Task: estimate the r2SCAN+rVV10 result for NaLiTe (space group #62).
Answer: shear modulus 17 GPa and Young's modulus 43 GPa

Q: What does r2SCAN meta-GGA give for the ReRu2Ir(021) surface (space group #63)?
A: The surface energy is 3.42 J/m2.

Q: What does r2SCAN meta-GGA give for LiAlSi2C3 (space group P63/mmc)?
A: The volume is 10.5 Å³/atom.

Task: estimate the r2SCAN0 result for Cs2Y3BO4N2 (space group R-3m).
Answer: volume 16.9 Å³/atom

Q: What does r2SCAN+rVV10 give for Sr4BeSb2Te2 (space group P42/mmc)?
A: The volume is 33.1 Å³/atom.

Q: What does r2SCAN meta-GGA give for LuSc22MoSe24S24 (space group #1)?
A: The formation energy is -1.66 eV/atom.

Q: What does r2SCAN meta-GGA give for Gd7Ti5O20 (space group Pm)?
A: The volume is 13.5 Å³/atom.

Task: estimate the the study of doping limits (r2SCAN+rVV10, against HSE06's band edges) result for LiAlSiTe2Se2 (space group #5).
Answer: p-type doping limit above the valence-band top 0.71 eV, n-type doping limit below the conduction-band bottom 0.94 eV and lower doping limit 0.71 eV

Task: estimate the HSE06 hybrid DFT result for KTaMoO6 (space group #62).
Answer: computed least direct gap 4.04 eV, computed band gap with spin-orbit coupling 3.97 eV, density 4.61 g/cm³ and energy above competing phases 8 meV/atom

Q: What does r2SCAN meta-GGA give for Li2SrBr4 (space group Cmc21)?
A: The bulk modulus is 25 GPa.

Task: estimate the HSE06 with spin-orbit coupling where it matters, at 300 K result for BaTa2Se4 (space group #57) (carriers: electrons).
Answer: density-of-states mass of the electrons in HSE06 2.36 mₑ

Task: estimate the r2SCAN+rVV10 result for Na2Ba4C12H7 (space group #156).
Answer: density 3.39 g/cm³, energy above competing phases 28 meV/atom, cohesive energy 5.09 eV/atom and states at Fermi level 0.13 per eV per atom